Computed values

tetragonal manganese(II) selenide in No. 119 | LDA+U | net spin moment: 0.00 μ_B/atom
tetragonal WPt2Al in No. 123 | DFT (LDA) | mean atomic volume: 14.3 Å^3/atom
orthorhombic Zn6SeSTe4 in No. 23, -0.8% biaxial strain parallel to (010) | RS-DDH | calculated smallest valence-to-conduction band gap at the same k-point: 1.098 eV
tetragonal AgAu5Cd2 in No. 139 | DFT-PBEsol | minimum optical phonon frequency ω_min at the Γ point (imaginary modes negative): 50.70 cm⁻¹